First-principles data

Task: estimate the r2SCAN+rVV10 result for Bi24RhAs7S48 [P1].
Answer: K0 27 GPa

Task: estimate the r2SCAN+U result for Ba₈Ca₇CdMo₈F₅₆ [P1].
Answer: K0 51 GPa

Q: What does r2SCAN+rVV10 give for Ba₃Zr₂S₇ [I4/mmm]?
A: The K0 is 67 GPa.

Q: What does r2SCAN give for TiRh₃Zn₂ [Cmmm]?
A: The K0 is 204 GPa.

Task: estimate the r2SCAN result for LaIr₂O₆ [P3̄1m].
Answer: K0 151 GPa

Q: What does PBEsol give for La4PdCu3 [Pmm2]?
A: The K0 is 54 GPa.

Q: What does r2SCAN give for ScHfAlSi₂ [Imm2]?
A: The K0 is 128 GPa.

Q: What does r2SCAN give for Ti₅CuSb₃ [P6₃/mcm]?
A: The K0 is 129 GPa.

Q: What does r2SCAN give for Sr₄SnO₆ [Cmce]?
A: The K0 is 105 GPa.

Q: What does r2SCAN+rVV10 give for CsSnSe₃ [P1̄]?
A: The K0 is 17 GPa.

Q: What does r2SCAN give for PuIrGe2 [Immm]?
A: The K0 is 124 GPa.

Q: What does r2SCAN give for Bi₈CoV₇O₃₂ [P1]?
A: The K0 is 80 GPa.

Q: What does r2SCAN give for Hf₂ZnAl₃ [P6₃/mmc]?
A: The K0 is 127 GPa.

Q: What does r2SCAN give for In2SnTe [P-4m2]?
A: The K0 is 36 GPa.

Q: What does r2SCAN give for Ba₂InOsO₆ [Fm3̄m]?
A: The K0 is 161 GPa.

Task: estimate the r2SCAN+rVV10 result for SnSb4Se8 [F-43m].
Answer: K0 34 GPa

Q: What does r2SCAN+rVV10 give for AgZnGaTe₃ [Cm]?
A: The K0 is 50 GPa.

Q: What does r2SCAN give for half-Heusler LuPtBi?
A: The K0 is 104 GPa.

Q: What does r2SCAN+rVV10 give for Na₆MgTi₃Si₂O₈(PO₄)₄ [P1]?
A: The K0 is 101 GPa.

Task: estimate the r2SCAN result for cobalt sulfoantimonide [P2₁3].
Answer: K0 119 GPa

Task: estimate the r2SCAN+rVV10 result for NiB₁₂S₁₁O₅₄ [P1].
Answer: K0 41 GPa

Task: estimate the r2SCAN result for Sr₃Fe₂O₄Cl₂ [I4/mmm].
Answer: K0 74 GPa

Task: estimate the r2SCAN+rVV10 result for ordered Mg₀.₅Zn₀.₅O [P3m1].
Answer: K0 139 GPa

Q: What does r2SCAN give for Ti3N [R-3c]?
A: The K0 is 167 GPa.

Task: estimate the r2SCAN result for Bi₈MnAl₇(BO₃)₁₆ [C2].
Answer: K0 29 GPa

Task: estimate the r2SCAN+rVV10 result for Ni3Sn4 [C2/m].
Answer: K0 118 GPa

Task: estimate the r2SCAN+rVV10 result for pyrochlore La2Hf2O7 [Fd-3m].
Answer: K0 179 GPa

Q: What does r2SCAN give for TiNb₄Mo₃ [Pmmm]?
A: The K0 is 200 GPa.

Task: estimate the r2SCAN+rVV10 result for Na₂HgSiTe₄ [I4̄2m].
Answer: K0 26 GPa

Q: What does r2SCAN give for TiSn₄O₁₀ [P4₂/mnm]?
A: The K0 is 213 GPa.

Task: estimate the r2SCAN result for Hf3Ga3C5 [P63/mmc].
Answer: K0 198 GPa

Q: What does r2SCAN give for ScWSi [Pnma]?
A: The K0 is 162 GPa.